First-principles data

Cl-passivated Ge(110), neutral Sb atom on Ge's site, 1.36 nm² cell by r2SCAN+rVV10 (remark: includes the strain of a crowded layer) => average distance from the antimony atom in the uppermost atomic layer to the host atoms bonded to it 2.69 Å, mean Sb–host bond distance with Sb in the 2nd atomic layer 2.69 Å, mean Sb–host bond distance with Sb in the 3rd atomic layer 2.65 Å, ⟨d(Sb–host)⟩, layer 4 2.64 Å, average Sb–host bond length for Sb in the sixth atomic layer 2.63 Å, mean bond length of Sb to its host neighbors in the outermost layer, with that site's Cl taken off 2.63 Å
Si0.5Ge0.5 grown pseudomorphically on Si(001), Si atom (bonded to 3 Si at 2.36 to 2.60 Å and 1 Ge at 2.41 Å; 2.1 Å from the defect's centre; 0.5 Å into the Si from the interface) at a Ge vacancy (charge -2; 0.7 Å into the Si0.5Ge0.5 from the interface) in a stack by r2SCAN ΔSCF on HSE06 geometries (remark: atoms' shifts narrowly missed their lab check; one small model of the interface; the frozen core made Si's shifts 12% too large in test molecules) => Si 2p core-level shift relative to the same atom in the defect-free structure -0.76 eV
cathodic half-reaction [Cu(C6H4O2)2]²⁻ + e⁻ → [Cu(C6H4O2)2]³⁻ in aqueous medium, ligand, in any protonation state: catecholate by ωB97M-V/C-PCM//B3LYP-D4 with no outer waters and a literature proton hydration energy (remark: the same calculation in ωB97M-V/SMD missed its lab check) => standard electrode potential vs SHE -1.68 V
model 3 of the SiO2/Si(001) interface, Si dangling bond (backed by three Si, a centre of the Pb family) near the interface, 0.9 Å into the Si from interface 1, total charge 0, reaction: Si-F → bare Si + F in a nearby bond by HSE06 (remark: one path at one site in one model; not checked against measurements) => reaction energy ΔEr (EFS − EIS) 1.79 eV
magnesia (Fm-3m, #225), Li_Mg-N_O complex, charge 0, spin 1, about C2v symmetry, nucleus: Mg with 5 O at 2.03 to 2.12 Å and 1 N at 2.19 Å, 2.19 Å from the atom with the most spin, mean of 4 alike by PBEsol on HSE06 geometries (remark: the isotropic part lacks core polarization) => A_iso(²⁵Mg) 1.62 MHz, b(²⁵Mg) = (A∥ − a)/2 -0.44 MHz
4H-SiC (P63mc) with Mn on 6.25% of the Si sites (3.0×10²¹ cm⁻³), periodic array of neutral dopants, site beside 4 C (quasi-cubic), at the undoped r2SCAN lattice, site symmetry 3m, no spin-orbit coupling by LAK on r2SCAN geometries (remark: not checked against measurements; another form is close in energy, and other methods may prefer it) => theoretical center of gravity of the minority-spin in-gap impurity band relative to the valence-band maximum 3.02 eV, theoretical bottom of the dopant-induced minority-spin band in the bandgap, referenced to the top of the valence band 2.79 eV, theoretical highest energy of the dopant-induced gap band in the minority spin channel with respect to the VBM 3.14 eV, occupancy of the minority-spin in-gap impurity band 0.0 %, percentage manganese character of the dopant-induced in-gap band in the minority spin channel 80 %, weight on the first coordination shell of Mn of the minority-spin impurity band (IB) within the bandgap 3 %
transition state of the gas-phase protolysis MoO2Cl2 + CH3C(O)OH → MoO2(CH3C(O)O)Cl + HCl, singlet path by ωB97X-D3(BJ) => breaking molybdenum–chlorine bond distance 2.92 Å, Mo-Cl Mayer bond order (breaking bond) 0.34, breaking hydrogen–oxygen bond distance 1.59 Å, H-O Mayer bond order (breaking bond) 0.13, r_Mo–O (forming bond) 1.94 Å, Mayer bond order between the bond-forming Mo and O atoms 0.65
the reaction HCHO* → CH2* + O* on Ir(111) precovered with 2.9 PF3 per nm², 1.03 nm² cell by harmonic transition-state theory on RPBE//rev-vdW-DF2 (remark: an adsorbed state may be short-lived) => log10 of the site-normalized backward rate constant in s⁻¹ at unit coverages, 300 °C 3.1
Mn monomer at an A step (square microfacet) on Re(0001) by transition-state theory on r2SCAN+rVV10 (remark: this method missed its lab check on barriers; functionals disagree on its spin) => edge-diffusion jump rate per path along the base of the step at 25 °C 290000 s⁻¹, edge-diffusion jump rate per path along the base of the step at 100 °C 7.7e+06 s⁻¹, edge-diffusion jump rate per path along the base of the step at 250 °C 3.2e+08 s⁻¹, edge-diffusion jump rate per path along the base of the step at 400 °C 2.6e+09 s⁻¹
manganese-containing Σ = 7 (321)[-111] symmetrical tilt boundary in face-centred cubic Cu, 1.05 solute atoms per nm² by RPBE (remark: the same calculation in r2SCAN missed its lab check) => strongest-binding-site segregation energy, relative to the most stable site in bulk Cu (negative if bound) -0.24 eV
AlTiN2 (I41/amd, #141), N-vacancy-assisted migration of N-site Be, an ordered alloy by r2SCAN => Q_Bader(Be), lowest-energy state -1.77 e, magnetic moment of the beryllium atom in the minimum-energy configuration 0 μB, relaxation volume in the lowest-energy state 6.5 Å³, shortest Be-Al distance in the lowest-energy state 2.11 Å, shortest Be-Ti distance in the lowest-energy state 2.11 Å
Ga2O3 with an amorphous structure, O atom (of a hydroxyl; neighbours Ga at 1.91 Å (which has 4 O), Ga at 2.05 Å (6 O), Ga at 2.30 Å (6 O); H at 0.976 Å; 0.98 Å from the defect) at interstitial H (charge +1; as a hydroxyl; nearest metals Ga at 2.3 Å, Ga at 2.4 Å, Ga at 2.7 Å, Ga at 2.7 Å and Ga at 3.0 Å), 1 eV broadening, energy scale calibrated to ZnO's measured peak by r2SCAN with a full core hole (remark: not checked against measurements; a learned potential made the glass) => O K-edge XAS peak cross-section (1st of 2 peaks) 1.83 Mb, maximum cross-section σ_max of O K-edge absorption peak 2 of 2 1.18 Mb
hydroxyl-terminated monoclinic HfO2(-111) with 2.3 terminal and 2.3 bridged OH per nm², band of the Hf-O stretch of OH bonded to two Hf (mixed with the bend of OH bonded to two Hf; one mode per cell) at the reacting site after the step (O)2HfCl2* + H2O → (O)2HfCl(OH)* + HCl (earlier: HfCl4 binds at O-H and loses Cl as HCl, then the grafted group loses Cl as HCl to another O-H), 1.3 nm² cell by PBEsol (remark: such values missed their lab check in r2SCAN+rVV10; the product may have lower forms) => harmonic frequency 596 cm^-1
bare (11-20) face of AlN, reaction N2H4(g) → N2H3* + H* (dissociative adsorption; N2H3 goes to the Al atom and H to the N atom) at two bonded surface atoms (bare Al and bare N), 1.07 nm² cell by transition-state theory on rev-vdW-DF2//r2SCAN+rVV10 (remark: r2SCAN+rVV10 missed its lab check on barriers) => base-10 logarithm of the forward reaction rate (s⁻¹ per vacant site) for the gaseous reactant at 1 Torr and 1100 °C 4.1, base-10 logarithm of the forward reaction rate (s⁻¹ per vacant site) for the gaseous reactant at 1 Torr and 1350 °C 3.8, base-10 logarithm of the forward reaction rate (s⁻¹ per vacant site) for the gaseous reactant at 1 Torr and 1600 °C 3.6, lg(k/s⁻¹) for passage over the barrier from the adsorbed state at 1100 °C 8.0, lg(k/s⁻¹) for passage over the barrier from the adsorbed state at 1350 °C 8.9, lg(k/s⁻¹) for passage over the barrier from the adsorbed state at 1600 °C 9.6
tungsten disilicide (I4/mmm, #139), Zr solute, rich limits set by the pure elements or spontaneous vacancies, ignoring other compounds by PBEsol on r2SCAN geometries (remark: the same calculation in r2SCAN missed its lab check; may not be converged with the cell's size; this route is in doubt) => equilibrium activation energy for diffusion by the W vacancy mechanism, relative to its most stable site (W-rich limit) 9.85 eV, equilibrium activation energy Q for diffusion via W vacancies in the Si-rich limit, measured from its lowest-energy site 8.51 eV
amorphous oxide with a metal composition of In:Ga:Zn = 3:1:2, Zn atom (bonded to 3 O and 1 H; to 4 O without the defect; 1.88 Å from the defect) at an O vacancy holding one H (charge +1; as H on metal; the missing O was bonded to 1 In and 2 Zn; nearest metals Zn at 1.9 Å, Zn at 2.0 Å, In at 2.1 Å, In at 3.3 Å and Ga at 3.4 Å) by HSE06 on r2SCAN geometries (remark: such values missed their lab check; a learned potential made the glass; the sign means little, as η is near 1) => ⁶⁷Zn quadrupolar coupling constant C_Q 20.9 MHz
hexagonal La2O3 (P-3m1), Hf on La's site next to Si on La's site, charge +2, atom: Si with 4 O at 1.63 to 1.68 Å, part of the defect by r2SCAN ΔSCF (remark: such values missed their lab check; the frozen core may make Si's shifts 10 to 20% too large) => Si 2p core-level binding energy shift relative to substitutional Si on the La site in charge state +1 0.04 eV, Si 2p initial-state CLS vs. Si_La (q = +1) 0.04 eV, final-state relaxation contribution to the Si 2p BE shift (reference: Si on the La sublattice at charge +1) 0.00 eV
gaseous Hf(NH2)2, name: diamidohafnium by binary-encounter-Bethe (BEB) theory on G0W0 levels//ωB97X-D3(BJ) (remark: not checked against measurements; the spin-orbit correction may lower a closed shell slightly too much) => total ionisation cross section σ_ion for 8 eV electrons 0.954 Å², total ionisation cross section σ_ion for 10 eV electrons 2.01 Å², total ionisation cross section σ_ion for 12 eV electrons 3.26 Å², total ionisation cross section σ_ion for 15 eV electrons 4.98 Å², total ionisation cross section σ_ion for 20 eV electrons 7.41 Å², total ionisation cross section σ_ion for 30 eV electrons 10.2 Å²
monoclinic ZrO2 (P21/c), Ca on Zr's site, charge -1, spin 1/2, about C1 symmetry, nucleus: Zr with 7 O at 2.05 to 2.24 Å, 2.22 Å from the atom with the most spin by DD-PBE0 on HSE06 geometries (remark: this charge is never the stable one) => quadrupole interaction constant eQV_zz/h for zirconium-91 -28.3 MHz, net unpaired spin inside the atomic Voronoi polyhedron -0.013 electrons
one S atom on free-standing monolayer h-BN with a six-atom pore (one ring) whose 6 edge atoms are each terminated by one H, at the transition state for passing through by HSE06-D3(BJ) on r2SCAN+rVV10 geometries (remark: bonds of the sheet break open) => theoretical HOMO–LUMO gap at the Γ point in a periodic sheet of 72 atoms 3.60 eV
4H-silicon carbide (P63mc, #186), Si_C-F_i complex, on the hexagonal site of C, net spin 0 μB at charge +1 and 1 μB at charge 0, in a metastable form at charge +1 by r2SCAN (remark: one charge is never the lowest (negative U); this method missed its lab check) => (+/0) defect level above the top of the valence band 1.36 eV, (+/0) defect level below the bottom of the conduction band 1.25 eV
rutile TiO2 (P42/mnm), F on O's site next to F on O's site, charge +1, spin 1/2, about C1 symmetry, nucleus: O with 3 Ti at 1.88 to 2.03 Å, 2.03 Å from the atom with the most spin by PBEsol on HSE06 geometries (remark: this charge is never the stable one; the sign means little, as η is near 1) => eQV_zz/h at the ¹⁷O nucleus 0.89 MHz
α-cristobalite SiO2(101) slab with single (Q3) silanols at a coverage of 4.9 nm⁻², N atom (in Cl2H2NV; bonded to 2 H and V; donating an H bond to O) of the adsorbed product of the step O-VCl3* + NH3 → O-VCl2(NH2)* + HCl (earlier: VCl4 binds at O-H and loses Cl as HCl), coverage 0.61 per nm² by HSE06 ΔSCF on r2SCAN+rVV10 geometries (remark: not checked against measurements; the product may have lower forms) => N 1s chemical shift referenced to the nitrogen atom bonded to 3 H in the free NH3 molecule -1.36 eV
polar orthorhombic HfO2 (space group 29) with cation-site Y at 6.25% and compensating O vacancies on 1.56% of the O sublattice, (111) film at -1% biaxial strain, one quasi-random Hf30Y2O63 cell, uniform polarization reversal with the polar and spacer layers swapping roles by LDA (remark: the same calculation in r2SCAN+rVV10 missed its lab check; real films switch at far lower fields) => forward-switching intrinsic Ec, from the steepest gradient of the energy–polarization path 13.4 MV/cm, Ec (intrinsic, max. path slope, backward) 10.5 MV/cm
gaseous Fe(chd)(CO)3, name: tricarbonyl(1,3-cyclohexadiene)iron by G0W0@ωB97X-D3(BJ)//ωB97X-D3(BJ) (remark: not checked against measurements) => electron binding energy of occupied level 19, numbered downward from the highest with degenerate levels taken together 17.4 eV, electron binding energy of occupied level 20, numbered downward from the highest with degenerate levels taken together 18.6 eV, electron binding energy of occupied level 21, numbered downward from the highest with degenerate levels taken together 19.0 eV, electron binding energy of occupied level 22, numbered downward from the highest with degenerate levels taken together 20.0 eV, electron binding energy of occupied level 23, numbered downward from the highest with degenerate levels taken together 23.3 eV, electron binding energy of occupied level 24, numbered downward from the highest with degenerate levels taken together 24.0 eV
splitting of Ir(C2H4)* into Ir* and C2H4* on Al/Ir-terminated IrAl(110) precovered by 5.9 AlCl per square nanometre, 1.02 nm² cell by harmonic transition-state theory on optB88-vdW//rev-vdW-DF2 (remark: the same calculation in rev-vdW-DF2 missed its lab check on clean surfaces' barriers; the layer rearranges into a higher form than its reference, and a lower one may exist; only an estimate, as no saddle converged) => log10 of the forward rate constant in s⁻¹ at 200 °C -9.5, log10 of the forward rate constant in s⁻¹ at 300 °C -5.7, log10 of the forward rate constant in s⁻¹ at 400 °C -3.0
niobium arsenide (I41md, #109), freestanding 0.69 nm (100) film, 4 atomic layers, with 2.4 N atoms/nm² adsorbed in an ordered layer on the top face, 300 K, current along [010], by projection on atomic spheres by r2SCAN (remark: magnetic here, unlike the bulk, perhaps spuriously; functionals differ widely on its moments) => proportion of the total ballistic conductance G_bal in the nitrogen adlayer 1.0 %, relative contribution of atomic layer 1 from the top (niobium and arsenic) to the ballistic conductance 26.5 %, relative contribution of atomic layer 2 from the top (niobium and arsenic) to the ballistic conductance 17.0 %, relative contribution of atomic layer 3 from the top (niobium and arsenic) to the ballistic conductance 21.4 %, relative contribution of atomic layer 4 from the top (niobium and arsenic) to the ballistic conductance 34.2 %
gaseous Si(OH)(OMe)2, name: hydroxodimethoxosilicon by binary-encounter-Bethe (BEB) theory on G0W0 levels//ωB97X-D3(BJ) (remark: not checked against measurements) => total ionisation cross section σ_ion for 10 eV electrons 0.198 Å², total ionisation cross section σ_ion for 12 eV electrons 0.491 Å², total ionisation cross section σ_ion for 15 eV electrons 1.69 Å², total ionisation cross section σ_ion for 20 eV electrons 4.55 Å², total ionisation cross section σ_ion for 30 eV electrons 9.09 Å², total ionisation cross section σ_ion for 50 eV electrons 13.2 Å²
(001) face of silicon (2×1 structure, rest of the surface covered with H), band of the rock of GeH3 bonded to Ge (mixed with the rock of GeH3 bonded to Si; 2 modes per cell) at the reacting site after the step Ge2H6(g) → GeH3* + GeH3* (at the two atoms of one dimer (bare Si and bare Ge)), 2.4 nm² cell by rev-vdW-DF2 (remark: not checked against measurements; the product may have lower forms) => surface-normal component of the infrared intensity per cell 0.2 km/mol
tetragonal SrTiO3 (I4/mcm), Tc on Ti's site, charge +1, spin 1, about C1 symmetry, nucleus: O with 1 Ti at 1.90 Å, 1 Tc at 2.01 Å and 2 Sr at 2.71 to 2.75 Å, 2.01 Å from the atom with the most spin by PBEsol on HSE06 geometries (remark: some of the distortion may be the host's own) => ¹⁷O hyperfine coupling (Axx + Ayy + Azz)/3 1.92 MHz, anisotropic part b of the ¹⁷O hyperfine interaction (A∥ = a_iso + 2b) 2.03 MHz, eQV_zz/h at the ¹⁷O nucleus -2.35 MHz, net unpaired spin inside the atomic Voronoi polyhedron 0.069 electrons
clean InP(111)A-2×2, reaction Sb(CH3)3(g) → Sb(CH3)2* + CH3* (dissociative adsorption; Sb(CH3)2 goes to the P atom and CH3 to the In atom) at two bonded surface atoms (bare In and bare P), 1.80 nm² cell by RPBE//r2SCAN+rVV10 (remark: not checked against measurements) => E_ads before reaction (negative = bound) -0.05 eV, reaction energy from separated reactants to product 0.88 eV, reaction energy relative to the separated reactants, product at the best site found 0.29 eV
molybdenum (Im-3m, #229), substitutional Cu-S pair (both on Mo sites), 108-site supercell by RPBE on rescaled r2SCAN geometries (remark: not checked against measurements; only an order of magnitude, with no vibrational entropy) => log10 of the equilibrium association constant K = [XY]/([X][Y]) in dilute solution at 100 °C (pair and free-solute concentrations per host atom) 3.2, log10 of the equilibrium association constant K = [XY]/([X][Y]) in dilute solution at 400 °C (pair and free-solute concentrations per host atom) 1.8